First-principles data

amorphous gallium-zinc oxide (1:2 Ga:Zn), O atom (neighbours Ga at 1.87 Å (which has 4 O), Ga at 1.89 Å (4 O), Ga at 2.00 Å (4 O); 2.35 Å from the defect) at an O vacancy (charge +1; the missing O was bonded to 1 Ga and 2 Zn; nearest metals Ga at 1.7 Å, Zn at 1.9 Å, Zn at 2.3 Å, Ga at 3.0 Å and Ga at 3.5 Å) by HSE06 on r2SCAN geometries (remark: not checked against measurements; a learned potential made the glass; this form is never the stable one in HSE06) → ¹⁷O isotropic hyperfine coupling constant -84.0 MHz, ¹⁷O hyperfine principal value (smallest in magnitude) -68.0 MHz, intermediate-magnitude principal value of the ¹⁷O hyperfine tensor -68.0 MHz, oxygen-17 principal hyperfine parameter A of largest magnitude -115 MHz